Computed values

*SiH(CH$_3$)$_2$ → *Si(CH$_3$)$_2$ + *H over Ir(111) by rev-vdW-DF2 (remark: this method missed its lab check; no saddle was found on the path) -> energy of the proposed path's top above the adsorbed reactant 0.00 eV
a-In–Ga–Zn–O with cation ratio In:Ga:Zn = 1:3:2, O atom (bonded to 2 Ga and 1 Zn; 2.99 Å from the defect) at an O vacancy holding one H (charge +1; as H on metal; the missing O was bonded to 1 Ga and 3 Zn; nearest metals Ga at 1.7 Å, Zn at 2.1 Å, Zn at 2.1 Å, Zn at 2.3 Å and Ga at 3.0 Å) by LAK on r2SCAN geometries (remark: such values missed their lab check; a learned potential made the glass) -> quadrupole coupling C_Q of ¹⁷O 5.23 MHz
InGaZnO$_4$ (amorphous, quench rate = 270 K/ps), O atom (bonded to 2 In and 2 Ga at 1.89 to 2.45 Å), sample 4, generated by quenching, no defect introduced by LAK on r2SCAN geometries (remark: such values missed their lab check; a learned potential made the glass) -> quadrupole coupling C_Q of ¹⁷O 4.97 MHz
self-trapped holes (a peroxide at charge +2) in amorphous In-Ga-Zn oxide (In:Ga:Zn = 3:1:2), on atoms within a few Å of an O site at the top of the valence band, originally bonded to Ga at 1.86 Å, Zn at 1.98 Å, Zn at 2.16 Å, In at 2.21 Å, Fermi level at the conduction band minimum, against the perfect film by HSE06 (relaxed in HSE06) (remark: a learned potential made the glass; not checked against measurements, and a related check on crystals missed; one site in one model) -> formation energy (charge +2) 2.58 eV, formation energy (charge +1) 1.48 eV
bare (0001)-oriented cobalt surface, Si atom (in Cl2Si; bonded to 2 Cl, and to 2 Co of the surface) of reacted SiCl4 (split into Cl2Si (on Co) and 2 × Cl (on Co)), surface concentration Γ = 1.19 nm⁻² by RPBE ΔSCF on r2SCAN+rVV10 geometries (remark: not checked against measurements; other products may be lower) -> core-level Si 2p3/2 binding-energy shift (relative to Si bonded to 4 Cl in gaseous SiCl4, after adding the adsorbate-free surface's work function) -4.66 eV
aqueous cleavage of the Si-O bond of SiH2(SiH3)-OH (a cluster model of silicon) by F⁻, associative attack at 1 molar etchant, with 3 more water molecules included explicitly by PBE0-D3(BJ)/SMD//B3LYP-D4 (remark: this method missed its lab check; the change with temperature is unreliable; rough, as its top isn't a saddle) -> log10 of the Eyring rate per bond in s⁻¹ (80 °C, 1 mol/L of etchant) -0.5
indium phosphide (InP) in F$\bar{4}$3m, In on P's site at the P core of the perfect 60° dislocation, Burgers vector 1/2⟨110⟩, line along ⟨110⟩, glide plane (111), core structure: glide set, with a 5/7 ring and a single period, one defect per 16.7 Å of line by r²SCAN (remark: this method missed its lab check in Si; includes the potential of a charged line, which depends on the cell) -> binding energy to the dislocation (positive if they attract, Fermi level 0.53 eV above the valence band) 2.88 eV, binding energy to the dislocation (positive if they attract, Fermi level 0.89 eV above the valence band) 2.24 eV
the aqueous equilibrium [Zn(H2O)6]²⁺ + C3H10N2 ⇌ [Zn(C3H10N2)(H2O)4]²⁺ + 2 H2O, ligand, in any protonation state: 1,3-diaminopropane by PBE0-D3(BJ)/SMD//B3LYP-D4 with no outer waters (remark: the same calculation in ωB97M-V/SMD missed its lab check; the method's mean absolute error on like measurements is 8.8 log units) -> log10 of the binding constant at 25 °C 12.1
amorphous In-Ga oxide (In:Ga = 1:1), In atom (with a share of the trapped electrons; neighbours O at 2.16, 2.17 and 2.32 Å; nearest metal In at 2.93 Å; 1.85 Å from the defect) at an O vacancy (charge 0; the missing O was bonded to 2 In and 1 Ga; nearest metals In at 1.8 Å, In at 2.3 Å, Ga at 3.0 Å, Ga at 3.1 Å and Ga at 3.3 Å) by r²SCAN (remark: not checked against measurements; a learned potential made the glass; with the core hole its sign may differ) -> initial-state In 1s binding-energy shift (relative to its element's mean in the defect-free film) 0.17 eV, initial-state In 1s binding-energy shift (relative to the same atom without the defect) 0.00 eV
wurtzite GaN, Ni on the Ga site, charge -1, spin 1, about C1 symmetry, nucleus: Ga with 4 N at 1.91 to 1.96 Å, 3.13 Å from the atom with the most spin by HSE (remark: the isotropic part lacks core polarization) -> isotropic ⁶⁹Ga hyperfine coupling a 9.86 MHz, axial ⁶⁹Ga hyperfine coupling b (A∥ = a + 2b) 0.90 MHz
the gas-phase reaction WF3(OH)3 → WF2(OH)3 + F by a collision-limit estimate on CCSD(T)//PBE0-D3(BJ) (remark: not checked against measurements) -> log10 of an upper bound on the high-pressure rate constant in s⁻¹ (200 °C) -32.2, log10 of an upper bound on the high-pressure rate constant in s⁻¹ (300 °C) -23.5, log10 of an upper bound on the high-pressure rate constant in s⁻¹ (400 °C) -17.4
non-crystalline TiO$_2$ with 4.1 surface OH groups per square nanometer, reaction O-H* + Ru(EtCp)2 → O-Ru(EtCp)* + EtCpH (Ru(EtCp)2 = bis(ethylcyclopentadienyl)ruthenium) at a full inhibitor layer of bis(dimethylamino)dimethylsilane (bound by SiMe2(NMe2)2 + H* → SiC4H12N* + C2H7N; 2.0 per nm²), 1.46 nm² surface unit cell, gas-phase pressure of 10 Pa by transition-state theory on HSE06-D3(BJ)//r2SCAN+rVV10 (remark: not checked against measurements; no saddle was found; one patch of a glass that a learned potential made; the products lie above the transition state; with estimated vibrations) -> log10 of the reaction probability per collision (250 °C) -19.4
Al at Hf's lattice site in an m-HfO$_2$(001) stack between TaN(001) electrodes, 3.2 Å from the electrode's outer plane at interface 1, in the monoclinic HfO2, at a site bonded to 1 N + 6 O, 7.5×10¹³ per cm² by GGA-PBEsol (remark: one site in one model; the defect moves or rebonds away from this site; includes another atom's leaving its site; not checked against measurements) -> formation energy at the electrode's Fermi level (against fcc Al and hcp Hf) 1.59 eV
ZrO$_2$ (polar orthorhombic, No. 29) doped with Y and Mo on 12.5% and 6.25% of the cation sites respectively, unstressed, one Zr$_{26}$Y$_4$Mo$_2$O$_{64}$ special quasi-random structure, single-domain, long axis labelled 1, positive 3 along the polarization relative to the fluorite parent phase by DFT-LDA (remark: not checked against measurements) -> piezoelectric constant e33 -2.01 C/m², piezoelectric constant e31 -1.58 C/m², piezoelectric constant e32 -1.86 C/m², piezoelectric constant e15 -0.22 C/m², piezoelectric constant e24 0.81 C/m²
O vacancy near the amorphous Al$_2$O$_3$/amorphous InGaZn$_4$O$_7$ interface, 2.2 Å into the amorphous InGaZn4O7 from interface 1, total charge +2, reaction: H in the O vacancy + H on a nearby anion → the vacancy + H2 by r2SCAN + transition-state theory with a kT/h prefactor (remark: one path at one site in one model; not checked against measurements) -> log10 of the zero-point-corrected reverse rate per second (at 125 °C) 9.9, log10 of the zero-point-corrected reverse rate per second (at 400 °C) 11.4
otherwise adsorbate-free Si(001)(2×1), band of the bend of SnH bonded to three Si (2 modes per cell) at the reacting site before the step Cl* + H* → HCl(g) (at neighbouring atoms of two dimers in one row (Si-Cl and Sn-H)), slab model with a cell area of 2.4 nm² by r2SCAN+rVV10 (remark: not checked against measurements; this method's intensities are noisy on Si and Ge, and weak ones by twofold or more) -> infrared intensity (per cell, field normal to the surface) 0.1 km/mol
gaseous WCp2, name: bis(cyclopentadienyl)tungsten by binary-encounter-Bethe (BEB) theory on Hartree-Fock orbitals with an ωB97M-V threshold (remark: not checked against measurements; Hartree-Fock's electronic state may differ from DFT's) -> electron-impact ionization rate coefficient (Maxwellian electrons, kT = 2 eV) 2.4e-15 m³/s, electron-impact ionization rate coefficient (Maxwellian electrons, kT = 3 eV) 1.2e-14 m³/s, electron-impact ionization rate coefficient (Maxwellian electrons, kT = 5 eV) 5.5e-14 m³/s, electron-impact ionization rate coefficient (Maxwellian electrons, kT = 10 eV) 2.3e-13 m³/s
polar orthorhombic (Pca21) ZrO2 with Al on 12.5% of the cation sites and F on 6.25% of the anion sites, stress-free, one quasi-random Zr28Al4O60F4 cell by r2SCAN+rVV10 (remark: the polar phase is strongly distorted; a more distorted form of the stress-free polar phase is lower) -> effective coordination number of F 1.9, mean bond length of F 2.048 Å
a Ga dangling bond (backed by two Sb and one O) near the interface of Al2O3 on Ga-terminated GaSb(001), 0.2 Å into the GaSb from interface 1, the upper cation-terminated (001) face of GaSb against Al2O3, total charge 0, reaction: Ga• + H2 → Ga-H + H by HSE (remark: one path at one site in one model; the released atom ends up bonded, not free; the products have a lower arrangement; not checked against measurements) -> reverse barrier 0.92 eV, reaction energy (final less initial state) 0.42 eV
La,Si-codoped polar orthorhombic (Pca2_1) HfO$_2$ with La on 6.25% and Si on 3.12% of the cation sites and compensating vacancies on 1.56% of the O sites, zero stress, one Hf$_{29}$La$_2$SiO$_{63}$ special quasirandom structure (SQS) by HSE (remark: not checked against measurements; a more distorted form of the stress-free polar phase is lower) -> lattice constant a 5.286 Å, lattice constant b 5.076 Å, lattice constant c 5.102 Å
cubic Y2O3 in Ia-3, vacancy of Y, charge +2, spin 3/2, on the Y site with 6 O at a mean 2.28 Å, about C2 symmetry, nucleus: O with 4 Y at 2.28 to 2.31 Å, 6.05 Å from the atom with the most spin, mean of 2 alike by r2SCAN on HSE06 geometries (remark: the state is in doubt; the ground state is unsure; in a test radical the isotropic part was over 25% off the all-electron value) -> isotropic ¹⁷O hyperfine coupling a -1.52 MHz, axial ¹⁷O hyperfine coupling b (A∥ = a + 2b) -1.39 MHz
perovskite SrTiO3 with 2 La for Sr and 1 Sr vacancy in 4 formula units, lowest arrangement found, stress-free, space group Amm2, pseudocubic axes a ≤ b ≤ c by DFT-LDA (remark: not checked against measurements) -> lattice constant a 3.806 Å, lattice constant b 3.847 Å, lattice constant c 3.852 Å, volume per formula unit 56.40 Å³, mean bond angle at the anions that join octahedra 165.2 degrees
a-In–Ga–Zn–O with cation ratio In:Ga:Zn = 2:3:1, Ga atom (bonded to 5 O; 3.90 Å from the defect) at an O vacancy (charge +2; the missing O was bonded to 1 In and 2 Ga; nearest metals In at 2.2 Å, Ga at 2.2 Å, Ga at 2.3 Å, In at 3.4 Å and Zn at 3.4 Å) by r²SCAN (remark: such values missed their lab check; a learned potential made the glass) -> quadrupole coupling C_Q of ⁷¹Ga 19.6 MHz, field-gradient asymmetry η 0.19
Al–O bond cleavage in the aluminum silicate cluster model Al(OH)$_2$(H$_2$O)–OSi(OH)$_3$ by aqueous H$_2$O$_2$ with the reagent's O–O bond left intact, microsolvated by 3 extra waters, 1 mol/L etchant, metal binds the entering ligand first by ωB97M-V/SMD//B3LYP-D4 (remark: this method missed its lab check; the metal has fewer neighbors than in many solids, so may react far more easily than its film; the metal may hold too few waters; ωB97M-V's barriers on metals are below measured ones; forms with a further bridge, which can be much lower, were left out) -> gas-phase electronic part of the Gibbs energy barrier at 25 °C 59.7 kJ/mol, continuum solvation part of the Gibbs energy barrier at 25 °C -7.9 kJ/mol, zero-point part of the Gibbs energy barrier at 25 °C 1.8 kJ/mol, thermal enthalpy part of the Gibbs energy barrier at 25 °C -3.1 kJ/mol, entropic (-TΔS) part of the Gibbs energy barrier at 25 °C 6.9 kJ/mol